{"compound": "MgGeN2", "space_group": "P3m1", "method": "LDA", "compression modulus [GPa]": 144}